## Hf2Se8TaTi in P2/m, bismuth-on-hafnium substitution (Bi_Hf) (site 1 of 2), 1 in 4
LDA results
density of electronic states g(E) within roughly 0.4 eV on either side of the Fermi level: 0.501 states/eV per atom

## BNi2Pt in Cmcm
HSE12+SOC results
density of electronic states g(E) within roughly 0.4 eV on either side of the Fermi level: 0.291 states/eV per atom